Q: What does LC-ωPBE-D3(BJ)/SMD//B3LYP-D4 give for Si–Br bond cleavage in SiH$_{3}$-Br by OH⁻ in aqueous solution (microsolvated by 3 additional H2O, c(etchant) = 1 mol/L, direct path without an adduct) (remark: this method missed its lab check; rough, as its top isn't a saddle)?
A: The Gibbs free energy barrier at 25 °C (largest rise from the reactants or any preceding minimum) is 31.1 kJ/mol and the log10(k$_{Eyring}$/s⁻¹) per bond at 25 °C with 1 mol/L etchant is 7.3.